First-principles data

## hafnium zirconium phosphide Hf₂ZrP (space group Cmcm, #63)
r2SCAN results
occupation n_5d per Hf atom: 3.1
Hf 5d-band center vs. EF (occupied states): -1.90 eV
occupation n_4d per Zr atom: 3.1
Zr 4d-band center vs. EF (occupied states): -1.59 eV
occupation n_3p per P atom: 3.7
P 3p-band center vs. EF (occupied states): -4.28 eV